First-principles data

With r2SCAN molecular dynamics, we obtain for the recoil ejection of AlBr from the surface of (111)-oriented aluminum with 4.8 × 10¹⁴ bromine atoms/cm² added to its bare surface (kick along the outward normal to the group AlBr as a whole with ligands that it shared with its neighbours, which has 7 Al-Al and 1 Br-Al bonds to the surface and whose Al lies 3.38 Å below the highest atom, 0.83 nm² cell at 0 K, one trajectory after a recoil of 3.276 eV) a kinetic energy of AlBr along the surface normal at t = 249.22 fs of 0.27 eV, a kinetic energy of AlBr along the surface normal at t = 331.03 fs of 0.18 eV and a kinetic energy of AlBr along the surface normal at t = 416.74 fs of 0.16 eV.